tetragonal TiHgCu₂Te₄ (I4̄2m), at the lattice parameters of Cu₂HgSiTe₄ | DFT-r2SCAN | average distance from each atom to its closest neighbor: 2.595 Å | avg. NN distance at the Ti site (4 neighbors): 2.616 Å
TiHf₂S₅Se, 2D slab, at the lattice parameters of Hf₂ZrS₅Se | DFT-PBEsol | theoretical min. direct gap: 0.524 eV